First-principles data

| Crystal | Symmetry | Case | Functional | Remark | ²⁷Al CQ [MHz] | Site spin magnetisation (Voronoi-cell integration) [electrons] |
|---|---|---|---|---|---|---|
| wurtzite AlN | - | pair made of the hydrogen interstitial and titanium on the aluminum site, charge -1, spin 1/2, about Cs symmetry, nucleus: Al with 4 N at 1.85 to 1.91 Å, 3.22 Å from the atom with the most spin | DD-PBE0 on HSE06 geometries | - | -4.24 | 0.005 |
| α-Al2O3 | R-3c | Co on Al's site, charge -2, spin 1, about C3 symmetry, nucleus: Al with 6 O at 1.78 to 2.00 Å, 3.56 Å from the atom with the most spin, mean of 3 alike | PBEsol on HSE06 geometries | - | -5.66 | 0.001 |
| alpha-quartz SiO2 | P3221 | Al on Si's site next to interstitial Na, charge +1, spin 1/2, about C1 symmetry, nucleus: Al with 4 O at 1.68 to 1.81 Å, part of the defect, 1.81 Å from the atom with the most spin | PBEsol on HSE06 geometries | HSE06, which gave the structure, may spread the hole too far | 11.6 | -0.008 |